Relaxed structures from a DFT study of SiH4 adsorbed on Ru/Si-terminated CsCl-type RuSi(110) precovered with 7.2 Cl per nm²

They can include metastable forms and reference structures, such as a clean host or a free molecule. Learned potentials proposed many of the starting structures, and made any amorphous part.

A slab (Cl7H4Ru32Si33), relaxed in rev-vdW-DF2 with the first 32 atoms held:
76
Lattice="10.1525 0 0 -3.3842 9.5719 0 0 0 25" pbc="T T F"
Ru 0.846 1.196 6
Si 3.384 1.196 6
Ru 5.922 1.196 6
Si 8.46 1.196 6
Si 0 3.59 6
Ru 2.538 3.59 6
Si 5.076 3.59 6
Ru 7.614 3.59 6
Ru -0.846 5.982 6
Si 1.692 5.982 6
Ru 4.23 5.982 6
Si 6.768 5.982 6
Si -1.692 8.375 6
Ru 0.846 8.375 6
Si 3.384 8.375 6
Ru 5.922 8.375 6
Si 0 0 8.072
Ru 2.538 0 8.072
Si 5.076 0 8.072
Ru 7.614 0 8.072
Ru -0.846 2.393 8.072
Si 1.692 2.393 8.072
Ru 4.23 2.393 8.072
Si 6.768 2.393 8.072
Si -1.692 4.786 8.072
Ru 0.846 4.786 8.072
Si 3.384 4.786 8.072
Ru 5.922 4.786 8.072
Ru -2.538 7.179 8.072
Si 0 7.179 8.072
Ru 2.538 7.179 8.072
Si 5.076 7.179 8.072
Ru -0.853 5.955 10.04
Ru 0.874 8.382 10.04
Ru 0.803 1.184 10.115
Ru 5.94 1.192 10.108
Si 0.012 3.609 10.123
Ru 2.511 3.572 10.084
Ru 7.639 3.551 10.109
Ru 4.202 5.963 10.075
Ru 5.886 8.37 10.101
Si 3.415 1.168 10.188
Si 8.451 1.183 10.182
Si 5.046 3.571 10.199
Si 6.739 5.992 10.159
Si 1.71 6.063 10.199
Si -1.653 8.339 10.189
Si 3.38 8.387 10.246
Si 1.735 2.416 12.096
Ru 5.85 4.787 12.081
Si -1.678 4.86 12.082
Ru -2.513 7.117 12.114
Ru -0.806 9.471 12.094
Ru 7.67 0.074 12.247
Ru 4.15 2.381 12.172
Ru -0.777 2.485 12.224
Ru 0.84 4.89 12.181
Ru 2.537 7.217 12.221
Si 0.049 0.105 12.361
Si 6.834 2.478 12.366
Si 5.143 7.236 12.352
Si 3.396 4.832 12.511
Si 1.67 9.55 12.48
Si 0.03 7.227 12.903
H 9.209 2.244 13.903
H 1.041 4.919 13.855
Cl 1.236 0.234 14.284
Si 0.037 3.614 14.271
Cl 6.522 3.666 14.313
Cl 6.361 7.073 14.292
Cl 4.546 1.129 14.37
Cl 3.223 6.021 14.467
Cl 7.699 0.101 14.616
Cl -0.03 7.264 15.013
H 1.072 2.957 15.113
H -0.919 4.356 15.13

A slab (Cl7H4Ru32Si33), relaxed in rev-vdW-DF2 with the first 32 atoms held:
76
Lattice="10.1525 0 0 -3.3842 9.5719 0 0 0 25" pbc="T T F"
Ru 0.846 1.196 6
Si 3.384 1.196 6
Ru 5.922 1.196 6
Si 8.46 1.196 6
Si 0 3.59 6
Ru 2.538 3.59 6
Si 5.076 3.59 6
Ru 7.614 3.59 6
Ru -0.846 5.982 6
Si 1.692 5.982 6
Ru 4.23 5.982 6
Si 6.768 5.982 6
Si -1.692 8.375 6
Ru 0.846 8.375 6
Si 3.384 8.375 6
Ru 5.922 8.375 6
Si 0 0 8.072
Ru 2.538 0 8.072
Si 5.076 0 8.072
Ru 7.614 0 8.072
Ru -0.846 2.393 8.072
Si 1.692 2.393 8.072
Ru 4.23 2.393 8.072
Si 6.768 2.393 8.072
Si -1.692 4.786 8.072
Ru 0.846 4.786 8.072
Si 3.384 4.786 8.072
Ru 5.922 4.786 8.072
Ru -2.538 7.179 8.072
Si 0 7.179 8.072
Ru 2.538 7.179 8.072
Si 5.076 7.179 8.072
Ru 4.213 5.959 10.044
Ru 0.834 1.224 10.125
Ru 5.922 1.177 10.054
Ru 7.651 3.578 10.072
Ru -0.865 5.979 10.051
Ru 0.866 8.378 10.052
Ru 5.948 8.423 10.051
Si 3.413 1.185 10.191
Si 8.411 1.195 10.202
Si -0.002 3.606 10.176
Ru 2.494 3.636 10.19
Si 5.115 3.577 10.21
Si 1.674 6.027 10.227
Si 6.707 6.038 10.207
Si -1.664 8.339 10.215
Si 3.428 8.324 10.23
Si 1.742 2.287 12.146
Ru 5.887 4.829 12.132
Si 8.404 4.829 12.056
Si 1.693 9.558 12.101
Ru 4.362 2.371 12.151
Ru 2.599 7.115 12.199
Ru 7.521 7.238 12.175
Ru -0.779 9.485 12.151
Ru 4.265 9.527 12.183
Si 6.736 9.545 12.189
Ru 9.299 2.387 12.271
Ru 0.678 4.919 12.282
Si 3.394 4.794 12.371
Si 6.793 2.349 12.934
Si 5.046 7.129 12.892
Si -0.048 7.199 13
H 9.387 2.064 13.923
H 1.014 4.956 13.933
Si -0.011 3.606 14.302
Cl 3.515 3.569 14.285
Cl 2.031 0.559 14.432
Cl 7.005 0.73 14.527
Cl 6.595 3.999 14.453
Cl -1.702 6.907 14.5
Cl 1.577 7.539 14.532
Cl 5.037 7.118 15.004
H 0.994 2.967 15.182
H -1.031 4.25 15.159

A slab (Cl7H4Ru32Si33), relaxed in rev-vdW-DF2 with the first 32 atoms held:
76
Lattice="10.1525 0 0 -3.3842 9.5719 0 0 0 25" pbc="T T F"
Ru 0.846 1.196 6
Si 3.384 1.196 6
Ru 5.922 1.196 6
Si 8.46 1.196 6
Si 0 3.59 6
Ru 2.538 3.59 6
Si 5.076 3.59 6
Ru 7.614 3.59 6
Ru -0.846 5.982 6
Si 1.692 5.982 6
Ru 4.23 5.982 6
Si 6.768 5.982 6
Si -1.692 8.375 6
Ru 0.846 8.375 6
Si 3.384 8.375 6
Ru 5.922 8.375 6
Si 0 0 8.072
Ru 2.538 0 8.072
Si 5.076 0 8.072
Ru 7.614 0 8.072
Ru -0.846 2.393 8.072
Si 1.692 2.393 8.072
Ru 4.23 2.393 8.072
Si 6.768 2.393 8.072
Si -1.692 4.786 8.072
Ru 0.846 4.786 8.072
Si 3.384 4.786 8.072
Ru 5.922 4.786 8.072
Ru -2.538 7.179 8.072
Si 0 7.179 8.072
Ru 2.538 7.179 8.072
Si 5.076 7.179 8.072
Ru -0.852 5.954 10.04
Ru 0.873 8.382 10.04
Ru 0.803 1.183 10.116
Ru 5.94 1.192 10.107
Si 0.012 3.609 10.123
Ru 2.511 3.572 10.082
Ru 7.638 3.551 10.108
Ru 4.202 5.963 10.076
Ru 5.886 8.369 10.101
Si 3.415 1.168 10.188
Si 8.451 1.184 10.183
Si 5.046 3.571 10.199
Si 6.74 5.992 10.16
Si 1.711 6.063 10.199
Si -1.653 8.338 10.189
Si 3.379 8.387 10.246
Si 1.735 2.417 12.094
Ru 5.849 4.788 12.081
Si -1.678 4.859 12.083
Ru -2.513 7.116 12.114
Ru -0.806 9.471 12.094
Ru 7.669 0.074 12.247
Ru 4.151 2.381 12.171
Ru -0.779 2.487 12.224
Ru 0.844 4.888 12.181
Ru 2.534 7.219 12.22
Si 0.048 0.104 12.36
Si 6.835 2.481 12.369
Si 5.141 7.237 12.351
Si 3.398 4.835 12.515
Si 1.669 9.552 12.482
Si 0.026 7.225 12.902
H 9.213 2.245 13.903
H 1.039 4.925 13.856
Cl 1.232 0.234 14.284
Si 0.04 3.615 14.271
Cl 6.52 3.668 14.315
Cl 6.36 7.072 14.291
Cl 4.544 1.129 14.371
Cl 3.223 6.023 14.468
Cl 7.698 0.099 14.616
Cl -0.033 7.264 15.013
H 1.077 2.957 15.111
H -0.918 4.352 15.131

A slab (Cl7H4Ru32Si33), relaxed in rev-vdW-DF2 with the first 32 atoms held:
76
Lattice="10.1525 0 0 -3.3842 9.5719 0 0 0 25" pbc="T T F"
Ru 0.846 1.196 6
Si 3.384 1.196 6
Ru 5.922 1.196 6
Si 8.46 1.196 6
Si 0 3.59 6
Ru 2.538 3.59 6
Si 5.076 3.59 6
Ru 7.614 3.59 6
Ru -0.846 5.982 6
Si 1.692 5.982 6
Ru 4.23 5.982 6
Si 6.768 5.982 6
Si -1.692 8.375 6
Ru 0.846 8.375 6
Si 3.384 8.375 6
Ru 5.922 8.375 6
Si 0 0 8.072
Ru 2.538 0 8.072
Si 5.076 0 8.072
Ru 7.614 0 8.072
Ru -0.846 2.393 8.072
Si 1.692 2.393 8.072
Ru 4.23 2.393 8.072
Si 6.768 2.393 8.072
Si -1.692 4.786 8.072
Ru 0.846 4.786 8.072
Si 3.384 4.786 8.072
Ru 5.922 4.786 8.072
Ru -2.538 7.179 8.072
Si 0 7.179 8.072
Ru 2.538 7.179 8.072
Si 5.076 7.179 8.072
Ru 0.849 1.204 10.028
Ru 0.818 8.387 10.028
Ru 5.937 1.232 10.05
Ru 2.597 3.592 10.077
Si 5.074 3.582 10.148
Ru -0.845 5.983 10.097
Ru 4.244 6.001 10.115
Ru 5.927 8.374 10.061
Si 3.349 1.154 10.231
Si 8.521 1.17 10.191
Si 0.047 3.559 10.221
Ru 7.597 3.645 10.154
Si 1.666 6.01 10.172
Si 6.781 6.018 10.195
Si -1.71 8.385 10.21
Si 3.36 8.409 10.194
Si 6.791 2.294 12.072
Ru 0.927 4.757 12.143
Si 3.321 4.768 12.102
Ru 2.416 7.332 12.105
Ru 4.323 9.516 12.123
Ru 2.438 0.035 12.184
Ru -0.776 2.365 12.153
Ru 5.796 4.79 12.25
Ru -2.498 7.122 12.189
Ru 4.308 2.259 12.264
Si 8.395 4.712 12.347
Si -0.035 7.104 12.382
Si 4.945 7.1 12.396
Si 6.753 9.53 12.543
Si 1.675 2.389 12.908
Si 1.643 9.531 12.975
H 4.213 2.109 13.924
H 6.02 4.985 13.92
Cl 8.567 3.399 14.304
Si 4.971 3.639 14.278
Cl 0.369 5.932 14.345
Cl 3.652 6.902 14.317
Cl 6.725 0.428 14.44
Cl 7.041 8.269 14.461
Cl 0.108 9.234 14.578
Cl 1.588 2.433 15.022
H 3.858 4.275 15.02
H 5.908 3.03 15.257

A slab (Cl7H4Ru32Si33), relaxed in rev-vdW-DF2 with the first 32 atoms held:
76
Lattice="10.1525 0 0 -3.3842 9.5719 0 0 0 25" pbc="T T F"
Ru 0.846 1.196 6
Si 3.384 1.196 6
Ru 5.922 1.196 6
Si 8.46 1.196 6
Si 0 3.59 6
Ru 2.538 3.59 6
Si 5.076 3.59 6
Ru 7.614 3.59 6
Ru -0.846 5.982 6
Si 1.692 5.982 6
Ru 4.23 5.982 6
Si 6.768 5.982 6
Si -1.692 8.375 6
Ru 0.846 8.375 6
Si 3.384 8.375 6
Ru 5.922 8.375 6
Si 0 0 8.072
Ru 2.538 0 8.072
Si 5.076 0 8.072
Ru 7.614 0 8.072
Ru -0.846 2.393 8.072
Si 1.692 2.393 8.072
Ru 4.23 2.393 8.072
Si 6.768 2.393 8.072
Si -1.692 4.786 8.072
Ru 0.846 4.786 8.072
Si 3.384 4.786 8.072
Ru 5.922 4.786 8.072
Ru -2.538 7.179 8.072
Si 0 7.179 8.072
Ru 2.538 7.179 8.072
Si 5.076 7.179 8.072
Ru 0.818 1.19 10.04
Ru 2.544 3.618 10.04
Ru 5.958 1.203 10.101
Ru 7.643 3.609 10.076
Ru -0.819 6.001 10.082
Si 1.68 5.964 10.123
Ru 4.207 6.021 10.108
Ru 0.89 8.389 10.116
Ru 5.905 8.38 10.107
Si 3.345 1.235 10.188
Si 8.466 1.185 10.246
Si -0.018 3.509 10.198
Si 5.105 3.581 10.16
Si 6.799 6.001 10.199
Si -1.723 8.405 10.188
Si 3.395 8.389 10.182
Ru 2.5 0.102 12.094
Ru 4.205 2.457 12.114
Si 3.37 4.713 12.082
Ru 5.996 4.785 12.081
Si -0.042 7.157 12.095
Ru 9.312 2.353 12.221
Ru 0.847 4.686 12.181
Ru 2.473 7.086 12.224
Ru -2.458 7.192 12.171
Ru 4.176 9.499 12.247
Si 6.704 2.337 12.351
Si 5.011 7.092 12.368
Si 1.645 9.469 12.359
Si 0.024 0.021 12.481
Si 8.448 4.738 12.514
Si 1.666 2.349 12.903
H 0.654 4.651 13.856
H 2.636 7.33 13.902
Cl 5.485 2.498 14.291
Cl 5.326 5.905 14.313
Si 1.655 5.96 14.271
Cl 0.459 9.338 14.282
Cl -2.852 8.444 14.37
Cl 8.624 3.547 14.469
Cl 4.147 9.472 14.616
Cl 1.727 2.311 15.013
H 2.612 5.22 15.13
H 0.619 6.617 15.113

A slab (Cl7H4Ru32Si33), relaxed in rev-vdW-DF2 with the first 32 atoms held:
76
Lattice="10.1525 0 0 -3.3842 9.5719 0 0 0 25" pbc="T T F"
Ru 0.846 1.196 6
Si 3.384 1.196 6
Ru 5.922 1.196 6
Si 8.46 1.196 6
Si 0 3.59 6
Ru 2.538 3.59 6
Si 5.076 3.59 6
Ru 7.614 3.59 6
Ru -0.846 5.982 6
Si 1.692 5.982 6
Ru 4.23 5.982 6
Si 6.768 5.982 6
Si -1.692 8.375 6
Ru 0.846 8.375 6
Si 3.384 8.375 6
Ru 5.922 8.375 6
Si 0 0 8.072
Ru 2.538 0 8.072
Si 5.076 0 8.072
Ru 7.614 0 8.072
Ru -0.846 2.393 8.072
Si 1.692 2.393 8.072
Ru 4.23 2.393 8.072
Si 6.768 2.393 8.072
Si -1.692 4.786 8.072
Ru 0.846 4.786 8.072
Si 3.384 4.786 8.072
Ru 5.922 4.786 8.072
Ru -2.538 7.179 8.072
Si 0 7.179 8.072
Ru 2.538 7.179 8.072
Si 5.076 7.179 8.072
Ru 5.928 1.213 10.046
Ru 4.224 5.986 10.048
Ru 5.93 8.368 10.028
Ru 0.874 1.223 10.07
Ru 2.531 3.603 10.104
Ru 7.644 3.574 10.092
Ru -0.845 5.992 10.11
Si 6.76 6.007 10.144
Ru 0.841 8.386 10.088
Si 3.395 1.182 10.184
Si 8.489 1.162 10.185
Si 0.009 3.563 10.213
Si 5.06 3.592 10.162
Si 1.688 5.976 10.187
Si -1.722 8.409 10.245
Si 3.385 8.371 10.167
Ru 4.297 2.367 12.109
Ru 5.916 4.841 12.059
Ru 2.521 7.199 12.109
Ru 7.536 7.176 12.14
Ru 4.219 9.562 12.088
Ru 2.538 0.049 12.189
Ru 9.287 2.272 12.181
Si 1.599 2.35 12.212
Si -1.665 4.725 12.161
Ru 0.881 4.782 12.165
Si 6.705 2.381 12.262
Si -0.033 7.155 12.304
Si 5.045 7.201 12.33
Si 3.377 4.7 12.35
Si 1.677 9.531 12.39
Si -3.302 9.52 12.871
Cl 7.412 5.512 14.154
Cl 7.789 2.203 14.275
Cl 0.466 6.029 14.33
Cl 3.81 3.631 14.356
Cl 3.957 7.283 14.354
Cl 0.491 9.536 14.396
Cl 6.762 9.375 14.976
H 0.671 2.999 15.143
Si 1.046 2.889 16.583
H 2.098 1.846 16.742
H 1.565 4.204 17.053
H -0.162 2.515 17.373

A slab (Cl7Ru32Si32), relaxed in rev-vdW-DF2 with the first 32 atoms held:
71
Lattice="10.1525 0 0 -3.3842 9.5719 0 0 0 25" pbc="T T F"
Ru 0.846 1.196 6
Si 3.384 1.196 6
Ru 5.922 1.196 6
Si 8.46 1.196 6
Si 0 3.59 6
Ru 2.538 3.59 6
Si 5.076 3.59 6
Ru 7.614 3.59 6
Ru -0.846 5.982 6
Si 1.692 5.982 6
Ru 4.23 5.982 6
Si 6.768 5.982 6
Si -1.692 8.375 6
Ru 0.846 8.375 6
Si 3.384 8.375 6
Ru 5.922 8.375 6
Si 0 0 8.072
Ru 2.538 0 8.072
Si 5.076 0 8.072
Ru 7.614 0 8.072
Ru -0.846 2.393 8.072
Si 1.692 2.393 8.072
Ru 4.23 2.393 8.072
Si 6.768 2.393 8.072
Si -1.692 4.786 8.072
Ru 0.846 4.786 8.072
Si 3.384 4.786 8.072
Ru 5.922 4.786 8.072
Ru -2.538 7.179 8.072
Si 0 7.179 8.072
Ru 2.538 7.179 8.072
Si 5.076 7.179 8.072
Ru 7.607 3.613 10.044
Ru -0.871 5.982 10.044
Ru 4.21 5.952 10.033
Ru 5.943 8.405 10.033
Ru 0.846 1.187 10.135
Ru 5.922 1.173 10.058
Ru 2.546 3.592 10.134
Ru 0.868 8.382 10.058
Si 3.405 1.181 10.208
Si 8.427 1.207 10.197
Si -0.015 3.601 10.185
Si 5.111 3.568 10.21
Si 1.672 6.01 10.198
Si 6.712 6.022 10.197
Si 3.442 8.334 10.227
Si -1.662 8.351 10.209
Si 5.075 0.002 12.139
Si 1.659 2.419 12.098
Ru 9.191 2.422 12.139
Si -1.681 4.778 12.116
Ru 5.883 4.835 12.139
Ru 0.78 4.886 12.139
Ru 7.554 7.202 12.137
Ru 4.328 2.372 12.163
Ru 2.603 7.117 12.166
Ru -0.792 9.485 12.163
Ru 4.308 9.533 12.166
Si 3.448 4.83 12.276
Si 6.746 9.496 12.279
Si 6.752 2.419 12.886
Si -0.03 7.187 12.883
Si 5.073 7.184 12.882
Cl 1.055 0.587 14.244
Cl 3.192 3.597 14.247
Cl 7.252 0.84 14.481
Cl 6.519 4.028 14.472
Cl -1.626 6.875 14.469
Cl 1.624 7.235 14.479
Cl 5.089 7.17 14.993
